First-principles data

| Crystal | Case | Functional | Remark | Result |
|---|---|---|---|---|
| clean W(110) surface | reaction C2H5O* + H2O → EtOH + OH* at a full inhibitor layer of ethanol (bound by EtOH → C2H5O* + ½ H2; 6.7 per nm²), A = 1.48 nm² per cell | optB88-vdW//r2SCAN+rVV10 | r2SCAN+rVV10 missed its lab check on layers' densities and losses | apparent barrier (transition state vs. separated reactants) -0.36 eV; reaction energy between isolated reactants and isolated products -0.39 eV |
| amorphous Ta2O5 with 4.7 OH per 100 Å² of surface | reaction O-H* + Hf(NMe2)4 → O-Hf(NMe2)3* + HNMe2 (Hf(NMe2)4 = tetrakis(dimethylamido)hafnium) at a full inhibitor layer of acetylacetone (enol) (bound by Hacac + OH* → C5H7O2* + H2O; 3.1 per nm²), less one molecule per cell,, A = 1.27 nm² per cell | r2SCAN+rVV10 | not checked against measurements; one patch of a glass that a learned potential made; other bonds change too; the slab has a lower form | apparent barrier (transition state vs. separated reactants) -2.23 eV; energy change of reaction from isolated reactants to adsorbed products -2.75 eV; reaction energy between isolated reactants and isolated products -1.93 eV |
| methylated amorphous SiO2 with 2.8 Si-CH3/nm² and 1.4 OH/nm² (model of SiOCH) | reaction [C2H3O2]* + HfCl4 → Cl* + [C2H3O2]HfCl3 at a full inhibitor layer of acetic acid (bound by AcOH + OH* → C2H3O2* + H2O; 0.7 per nm²), A = 1.45 nm² per cell | optB88-vdW//r2SCAN+rVV10 | not checked against measurements; one patch of a glass that a learned potential made; the slab may have a lower form | apparent barrier (transition state vs. separated reactants) 0.11 eV; activation barrier from the adsorbed state 1.20 eV; energy change of reaction from isolated reactants to adsorbed products -0.57 eV; reaction energy between isolated reactants and isolated products 0.09 eV |
| bare Ru(0001) | reaction Hf(NMe2)4 → C8H23HfN4* + H* (by C-H scission; Hf(NMe2)4 = tetrakis(dimethylamido)hafnium) at a full inhibitor layer of isopropanol (bound by iPrOH → C3H7O* + ½ H2; 3.8 per nm²), less one molecule per cell,, 1.57 nm² cell | optB88-vdW//r2SCAN+rVV10 | not checked against measurements; the inhibitors move aside, over an unknown barrier | apparent barrier (transition state vs. separated reactants) -0.44 eV; activation barrier from the adsorbed state 0.02 eV; inhibitor-induced shift in transition-state energy (inhibited minus uninhibited surface, each at its best site) 2.29 eV |
| amorphous HfO2 with 6.7 OH per 100 Å² of surface | reaction O-H* + Hf(MeCp)2Me(OMe) → O-Hf(MeCp)2Me* + MeOH (Hf(MeCp)2Me(OMe) = methoxo(methyl)bis(methylcyclopentadienyl)hafnium) at a full inhibitor layer of bis(dimethylamino)dimethylsilane (bound by SiMe2(NMe2)2 + H* → SiC4H12N* + C2H7N; 1.7 per nm²), A = 1.19 nm² per cell | optB88-vdW//r2SCAN+rVV10 | not checked against measurements; a surface atom is drawn up, over an unknown barrier; from a constrained structure, not a true saddle; one patch of a glass that a learned potential made | apparent barrier (transition state vs. separated reactants) 0.88 eV; activation barrier from the adsorbed state 1.86 eV; inhibitor-induced shift in transition-state energy (inhibited minus uninhibited surface, each at its best site) 1.65 eV |
| clean Ta(110) surface | reaction HfCl4 → HfCl2* + Cl* + Cl* (in which further bonds part too), A = 1.23 nm² per cell | RPBE//r2SCAN+rVV10 | r2SCAN+rVV10 missed its lab check on barriers; a higher saddle may lie on the way | apparent barrier (transition state vs. separated reactants) -1.07 eV; greatest barrier out of a local minimum on the reaction path 0.01 eV |
| hydroxylated (-111) surface of monoclinic ZrO2, with 4.5 bridging OH groups per nm² | reaction MoCl5 → MoCl4* + Cl* at a full inhibitor layer of bis(dimethylamino)dimethylsilane (bound by SiMe2(NMe2)2 + H* → SiC4H12N* + C2H7N; 2.3 per nm²), A = 1.33 nm² per cell | rev-vdW-DF2//r2SCAN+rVV10 | not checked against measurements; from a constrained structure, not a true saddle; the reference layer relaxed to a lower form | apparent barrier (transition state vs. separated reactants) 3.49 eV; activation barrier from the adsorbed state 3.88 eV; inhibitor-induced shift in transition-state energy (inhibited minus uninhibited surface, each at its best site) 5.97 eV |
| non-crystalline Si3N4 with 4.3 surface NH2 and 4.3 surface NH per square nanometer | reaction [C11H19O2]* + Hf(NMe2)4 → NMe2* + [C11H19O2]Hf(NMe2)3 (Hf(NMe2)4 = tetrakis(dimethylamido)hafnium) at a full inhibitor layer of 2,2,6,6-tetramethyl-3,5-heptanedione (enol) (bound by Hthd + NH2* → C11H19O2* + NH3; 1.7 per nm²), A = 1.16 nm² per cell | optB88-vdW//r2SCAN+rVV10 | not checked against measurements; from a constrained structure, not a true saddle; its edge-sharing tetrahedra may be unusually reactive; one patch of a glass that a learned potential made; the slab has a lower form | apparent barrier (transition state vs. separated reactants) 6.18 eV; activation barrier from the adsorbed state 7.11 eV |
| bare Cu(111) | reaction [C2H3O2]* + Hf(NMe2)4 → NMe2* + [C2H3O2]Hf(NMe2)3* (Hf(NMe2)4 = tetrakis(dimethylamido)hafnium) at a full inhibitor layer of acetic acid (bound by AcOH → C2H3O2* + ½ H2; 6.7 per nm²), 1.48 nm² cell | r2SCAN+rVV10 | not checked against measurements; a lower path may exist; from a constrained structure, not a true saddle | apparent barrier (transition state vs. separated reactants) 2.17 eV; activation barrier from the adsorbed state 2.75 eV |
| amorphous Al2O3 with 7.2 OH per 100 Å² of surface | reaction O-H* + MoCl5 → O-MoCl4* + HCl at a full inhibitor layer of aniline (bound by aniline + OH* → C6H6N* + H2O; 4.5 per nm²), less one molecule per cell,, A = 1.11 nm² per cell | optB88-vdW//r2SCAN+rVV10 | not checked against measurements; a surface atom is drawn up, over an unknown barrier; an unconfirmed saddle; one patch of a glass that a learned potential made; the slab has a lower form | apparent barrier (transition state vs. separated reactants) 1.03 eV; activation barrier from the adsorbed state 1.88 eV; inhibitor-induced shift in transition-state energy (inhibited minus uninhibited surface, each at its best site) 2.26 eV |
| amorphous TiO2 with 4.1 OH per nm² | reaction MoCl5 → MoCl4* + Cl* at a full inhibitor layer of trimethoxy(propyl)silane (bound by Si(nPr)(OMe)3 + H* → SiC5H13O2* + CH4O; 2.0 per nm²), 1.46 nm² cell | HSE06-D3(BJ)//r2SCAN+rVV10 | not checked against measurements; from a constrained structure, not a true saddle; one patch of a glass that a learned potential made; the true top may be higher | apparent barrier (transition state vs. separated reactants) -1.13 eV; inhibitor-induced shift in transition-state energy (inhibited minus uninhibited surface, each at its best site) 0.44 eV |
| clean TiN(100) surface | reaction [C2H6N]* + Ru(chd)(CO)3 → [C2H6N]Ru(chd)(CO)2* + CO (Ru(chd)(CO)3 = tricarbonyl(1,3-cyclohexadiene)ruthenium) at a full inhibitor layer of bis(dimethylamino)dimethylsilane (bound by SiMe2(NMe2)2 → SiC4H12N* + C2H6N*; 1.1 per nm²), A = 1.78 nm² per cell | optB88-vdW//r2SCAN+rVV10 | not checked against measurements; a spectator ligand has slipped on or left its metal; from a constrained structure, not a true saddle; its electronic state is in doubt; the true top may be higher | apparent barrier (transition state vs. separated reactants) 1.34 eV; activation barrier from the adsorbed state 2.16 eV |